Calculated properties

Compound	Symmetry	Theory	Result
Y5Sb4Se	Immm	r2SCAN+rVV10	ρλ product along the least favorable axis 40.1 ×10⁻¹⁶ Ω m²
Ba2Ag4SbAs3	#115	r2SCAN	ρλ product along the least favorable axis 149 ×10⁻¹⁶ Ω m²
Sc-Hf-Ag compound ScHfAg	#63	r2SCAN	ρλ product along the least favorable axis 25.7 ×10⁻¹⁶ Ω m²
LaPd2BiAs	P4/nmm	r2SCAN	ρλ product along the least favorable axis 53.0 ×10⁻¹⁶ Ω m²
Ca2PtSi2 (calcium platinum silicide)	#12	r2SCAN	ρλ product along the least favorable axis 55.6 ×10⁻¹⁶ Ω m²
Mg4NiSb (magnesium nickel antimonide)	#71	r2SCAN	ρλ product along the least favorable axis 29.7 ×10⁻¹⁶ Ω m²
La-Co-Ir compound La6CoIr2	#14	r2SCAN	ρλ product along the least favorable axis 28.4 ×10⁻¹⁶ Ω m²
Zr-Pt-Zn compound ZrPtZn3	#11	r2SCAN	ρλ product along the least favorable axis 21.1 ×10⁻¹⁶ Ω m²
Ba-Ca-Ni compound BaCaNi	#12	r2SCAN+rVV10	ρλ product along the least favorable axis 35.5 ×10⁻¹⁶ Ω m²; spin polarization of the current -3 %
Sc3Hf5As8 (scandium hafnium arsenide)	#166	r2SCAN	ρλ product along the least favorable axis 16.4 ×10⁻¹⁶ Ω m²
Pd-Cu-Au compound Pd2CuAu2	#12	r2SCAN	ρλ product along the least favorable axis 14.5 ×10⁻¹⁶ Ω m²
Ca-Ag-Ga compound CaAgGa	#62	r2SCAN	ρλ product along the least favorable axis 25.7 ×10⁻¹⁶ Ω m²